GGA-PBEsol predicts that Ni2LaCaC6 in No. 225 has a formation energy from the elements of 1.43 eV per atom.
r2SCAN+rVV10 predicts that BaHfPCl in R3m has a mean density of states in a window of roughly ±0.2 eV centred on EF of 0.293 states/eV per atom and an average electron speed at the Fermi level of 3.030 10⁵ m/s.
GGA-PBE gives ordered PdGe0.25Si0.75 in No. 6 a cell volume per atom of 15.5 Å³/atom.
GGA-PBE predicts that MgZnO2 in R-3m (-2% biaxial strain in the (0001) plane) has a cell volume per atom of 9.6 Å³/atom.